Calculated properties

Q: What does PBEsol give for the (11-20) rhombohedral dibarium nitride surface in R-3m (thickness t = 7.9 Å)?
A: The surface energy is 0.3 J/m2.

Q: What does PBEsol give for the (11-20) hexagonal BaAgAs surface in P63/mmc (thickness t = 9.1 Å)?
A: The electron affinity is 3.0 eV.

Q: What does PBE give for the (100) tetragonal LiAl3 surface in I4/mmm (thickness t = 6.1 Å)?
A: The work function is 4.1 eV.

Task: estimate the MACE-MPA-0 (machine-learned potential) result for a neutral gallium-site vacancy in tetragonal AlGaN2 in P-4m2 (32-atom supercell, referenced to the pure elements) (remark: doubtful: the cell, or its vacuum, may be too small for this result).
Answer: defect formation energy 6.2 eV